Compound  Space group  Theory  Plasma energy ħω_p [eV]  Square root of the mean-square Fermi velocity [×10⁵ m/s]  Interconnect figure of merit ρλ [×10⁻¹⁶ Ω m²]  Lowest free-carrier plasma energy [eV]  Largest principal plasma frequency [eV]  ρλ along the most favorable axis [×10⁻¹⁶ Ω m²]
trigonal BiCoRuO6  P312  r²SCAN+U  1.62  2.28  56.8  1.61  1.66  56.8
monoclinic La3SnO  C2/m  r²SCAN+rVV10  1.73  2.42  44.7  1.21  2.02  34.4
Mn3Rh  Immm  r²SCAN  3.77  3.73  14.4  2.81  5.02  7.34
HfZrB4  Immm  r²SCAN  4.72  9.87  22.3  4.61  4.80  21.6